Calculated properties

Mn6Ga2CN [Fm-3m]; r²SCAN; nearest neighbours (Mn–C): 1.97 Å; nearest neighbours (Mn–N): 1.99 Å; nearest neighbours (Mn–Ga): 2.80 Å
Ni1 Zr3 [P4/mmm, no. 123]; r²SCAN; resistivity times mean free path along worst axis: 13.1 ×10⁻¹⁶ Ω m²
Mn6TaO12 [R-3]; r2SCAN+U; log moment slope with log volume: 0.21; hydrostatic bulk modulus: 136 GPa
C<sub>10</sub>H<sub>18</sub> [P2<sub>1</sub>/c, no. 14]; r2SCAN+rVV10; hole mass (along a): 1.8 m_e; hole mass (along b): 3.4 m_e
Ag1 Cd1 Cl5 Rb2 [Cmc2<sub>1</sub>, no. 36]; r2SCAN+rVV10; mean Bader charge (Rb): 0.86 e; mean Bader charge (Ag): 0.55 e; mean Bader charge (Cd): 1.22 e; mean Bader charge (Cl): -0.70 e
Al1 Ca2 Ir2 Mg1 [Ibam, no. 72]; r²SCAN; quadrupole coupling size (Mg): 1.38 MHz; highest NQR line (Mg): 0.375 MHz; field gradient Vzz (Al): -0.63 ×10²¹ V/m²; field gradient's asymmetry (Al): 0.47; quadrupole coupling size (Al): 2.23 MHz; highest NQR line (Al): 0.643 MHz
Cs2(NO2)(NO3) [Ima2]; r²SCAN; mean Bader basin volume (Cs): 36.0 Å³; mean Bader basin volume (N): 8.9 Å³; mean Bader basin volume (O): 16.3 Å³
Ca1 Fe1 O12 P3 Ti1 [R3c, no. 161]; r2SCAN+U; magnetic moment: 0.00 μB per atom